First-principles data

1. α-cristobalite SiO2(101) surface with 4.9 single silanol groups per nm², C atom (in C2H7GaN; bonded to 3 H and C) of the adsorbed product of the step O-GaEt2* + NH3 → O-GaEt(NH2)* + C2H6 (earlier: GaEt3 binds at O-H and loses Et as C2H6), surface coverage 0.61 nm⁻²: r2SCAN ΔSCF on r2SCAN+rVV10 geometries (remark: not checked against measurements; the product may have lower forms) C 1s binding energy shift relative to C bonded to 3 H and C in gas-phase GaEt3 0.00 eV, initial-state part of the C 1s shift (relative to C bonded to 3 H and C in gaseous GaEt3) 0.60 eV, screening contribution to the C 1s CLS vs. C bonded to 3 H and C in gas-phase triethylgallium -0.60 eV
2. a-HfO2 with OH coverage of 6.7 nm⁻², C atom (in a molecule with no bond to the surface; bonded to 3 H and C; one of 2 alike) of intact adsorbed 3-hexyne, surface coverage 0.84 nm⁻²: PBEsol ΔSCF on r2SCAN+rVV10 geometries (remark: not checked against measurements; one small patch, and a learned potential made the glass) core-level C 1s binding-energy shift (relative to C bonded to 3 H and C in gaseous hexyne) -1.20 eV